Calculated properties

orthorhombic (Pca2_1) Hf0.5Zr0.5O2(001) ferroelectric capacitor with Au(111) electrodes at zero bias, 8 cation planes thick, ordered alloy, fcc Au strained to fit the film, abrupt single-domain model, polarization counted from cubic fluorite by PBEsol with a finer k-mesh on r²SCAN+rVV10 geometries (remark: the same calculation in HSE06 missed its lab check; an electrode reconstructed) → p-type Schottky barrier with polarisation pointing towards the interface 1.41 eV